DFT results

## atomic H adsorbed on Si-terminated MnP-type RhSi(011) (axes b < a < c) precovered with 8.8 I per nm², in-plane cell area 1.58 nm²
rev-vdW-DF2 results
remark: this method missed its lab check on clean surfaces
formation energy relative to H2(g): -0.25 eV
weakening of adsorption relative to the clean surface (positive if weaker): 0.04 eV

## F_i point defect near the interface of a-Al2O3 on a-InGaZnO4, 0.2 Å into the amorphous Al2O3 from interface 1, bonded to 2 Al at charge +1, bonded to 3 Al at charge -1, Fermi level at the VBM of amorphous InGaZnO4, against F2 molecules
HSE06 results
remark: one site in one model; includes a wider rearrangement of the stack; the defect moves or rebonds away from this site; not checked against measurements
defect formation energy E_f for q = +1: -2.39 eV

## Ge vacancy near the pseudomorphic Si0.5Ge0.5/Si(001) interface, d = 7.7 Å into Si0.5Ge0.5, interface 1, 3 Ge + 1 Si neighbours bonded to the site, E_F at VBM of Si0.5Ge0.5, Ge reference
HISS results
remark: one site in one model; a nearby site is lower; a lower state of another sort isn't counted; not checked against measurements
defect formation energy E_f for q = 0: 3.65 eV
defect formation energy E_f for q = -1: 4.06 eV

## missing O atom near the interface of a HfO2 film on GaN(0001), 2.1 Å into amorphous HfO2 from interface 2 (N face, (000-1), of GaN), site bonded to 3 Hf, E_F at the GaN VBM, relative to O2 molecules
HISS results
remark: one site in one model; not checked against measurements
defect formation energy E_f for q = +1: 3.64 eV
defect formation energy E_f for q = 0: 6.87 eV

## In_i point defect near the interface of a-Al2O3 on a-InGaZn4O7, 1.6 Å into the amorphous InGaZn4O7 from interface 2, bonded to 5 O at charge +3, bonded to 4 O + 1 Zn at charge +1, Fermi level at the VBM of amorphous InGaZn4O7, against tetragonal In
r2SCAN results
remark: one site in one model; includes a wider rearrangement of the stack; the defect moves or rebonds away from this site; not converged with the cell's size; its depth differs with its charge; not checked against measurements
defect formation energy E_f for q = +3: -4.03 eV

## missing Al atom near the interface of an Al2O3 film on Al0.25Ga0.75N(0001), 4.1 Å into the Al0.25Ga0.75N from interface 2, the N face, (000-1), of Al0.25Ga0.75N against Al2O3, at a site bonded to 4 N, Fermi level at the VBM of Al0.25Ga0.75N, against fcc Al
HSE06 results
remark: one site in one model; the defect moves or rebonds away from this site; a hybrid's energy for a metal is a doubtful reference; not checked against measurements
defect formation energy E_f for q = +3: 6.65 eV
defect formation energy E_f for q = +2: 7.74 eV

## CH2CN adsorbed on the NiSi (010) facet terminated by nickel and silicon (b axis shortest, c axis longest)
rev-vdW-DF2 results
remark: this method missed its lab check
formation energy w.r.t. CH4(g) + NH3(g) + H2(g): 2.27 eV

## O_i point defect near the interface of a-Al2O3 on a-SiO2, 5.5 Å into the amorphous SiO2 from interface 1, bonded to 2 Si at charge +1, bonded to 2 Si at charge -2, Fermi level at the VBM of amorphous Al2O3, against O2 molecules
HSE06 results
remark: one site in one model; the defect moves or rebonds away from this site; not converged with the cell's size; not checked against measurements
defect formation energy E_f for q = +1: 0.11 eV
defect formation energy E_f for q = 0: 0.78 eV